Calculated properties

Crystal, Symmetry, Case, Functional, Remark, Result
isolated Cr⁰–Zn⁰ atom pair, -, for the lowest-energy unrestricted determinant found, scalar-relativistic LDA, unlike r2SCAN's, difference between the numbers of majority- and minority-spin electrons at 1.3 Å 2; difference between the numbers of majority- and minority-spin electrons at 1.4 Å 4
an isolated pair of neutral Cu and Cs atoms, -, "lowest electronic state found, spin-unrestricted", scalar-relativistic Hartree-Fock, unlike r2SCAN's, difference between the numbers of majority- and minority-spin electrons at 0.6 Å 2
a-InGaZnO4 (cooling rate 3 K/ps), -, "In atom (bonded to 5 O at 2.13 to 2.19 Å), melt-quench model no. 7, without defects", HSE06 on r²SCAN geometries, "such values missed their lab check, which had only other elements; a learned potential made the glass; the sign means little, as η is near 1", ¹¹⁵In nuclear quadrupole coupling constant (C_Q) 98 MHz
gas-phase reaction In(nPr)3 → InH(nPr)2 + propene, -, -, ωB97M-V//PBE0-D3(BJ), not checked against measurements, "ΔH‡_298K for a single step 143.0 kJ/mol; ΔG‡ (298 K, 1 bar), one step 142 kJ/mol; ΔG‡ (500 K, 1 bar), one step 140 kJ/mol; ΔG‡ (700 K, 1 bar), one step 137 kJ/mol"
gaseous PMe3, -, name: trimethylphosphine, ωB97X-D3(BJ), -, Hirshfeld partial charge on phosphorus 0.09 e; q_Hirshfeld per Me ligand -0.03 e
a-SiO2 (4.1 OH/nm²), -, "full inhibitor layer of tris(dimethylamino)(methyl)silane (bound by SiMe(NMe2)3 + H* → SiC5H15N2* + C2H7N), supercell area 1.45 nm², surface density 1.4 molecules per nm²", r²SCAN+rVV10, one patch of a glass that a learned potential made; the slab has a lower form, "widest pinhole diameter upon removal of the most weakly adsorbed molecule 8.2 Å; van der Waals footprint of the molecules as a fraction of the surface area 0.59; maximum gap diameter, d_max 4.5 Å; mean height of the topmost atoms of the molecules above the surface 4.0 Å"
splitting of the silicon model compound Si(SiH3)2(OH)-SiH3 at the Si-Si bond by the HF2⁻ anion in water, -, "no further explicit waters, etchant at 1 mol/L, associative path", LC-ωPBE-D3(BJ)/SMD//B3LYP-D4, "this method missed its lab check; the change with temperature is unreliable; with so few waters the separated reactants lie too high, so the etchant seems too reactive", base-10 logarithm of the per-bond Eyring rate in s⁻¹ at 80 °C and an etchant concentration of 1 mol L⁻¹ -0.9
SiC, P63mc, "interstitial Li at the quadruple Shockley stacking fault (4,4) on (0001), 4H polytype, Zhdanov numbers counted towards the Si face, charge +1", r²SCAN (VASP), -, "QTAIM charge q(Li) on the minimum-energy site in or adjoining the fault 0.8 e; minimum Li–C separation for the most stable site at or adjacent to the fault 1.891 Å; net atomic charge of Li from Bader analysis, far from the fault 0.8 e; distance from Li to its nearest C neighbor in the bulk-like region far from the fault 1.889 Å"
electron attachment to an isolated ZrF(NH2) molecule with dissociation into neutral ZrF and the NH2⁻ anion, -, -, r²SCAN-D4//ωB97X-D3(BJ), not checked against measurements; a ground state's spin is unsure, thermodynamic energy threshold E_thr at 0 K 3.78 eV
the aqueous oxidation of the Si-Si bond of SiH3-SiH3 (a cluster model of silicon) by H2SO5, -, "3 further explicit waters, etchant at 1 mol/L, its parts already together, one-step oxidation", B3LYP-D4/C-PCM, this method missed its lab check, rise in G at 25 °C evaluated between the same two points as the ωB97M-V barrier 114.7 kJ/mol
interstitial Ir impurity in carbon-doped silicon oxide (SiCOH) with 2 CH3 per 3 Si, -, "ensemble mean over amorphous models, lowest-energy site in each", r2SCAN, not checked against measurements; the glass is a bond-switching model; inside a band, charge-state transition level (+/2+) referenced to the VBM -0.47 eV
gas-phase DEA reaction IrH2Cl + e⁻ → IrHCl⁻ + H, -, -, PBE0-D3(BJ)//ωB97X-D3(BJ), "not checked against measurements; includes a large, rough spin-orbit shift", thermodynamic energy threshold E_thr at 0 K 0.42 eV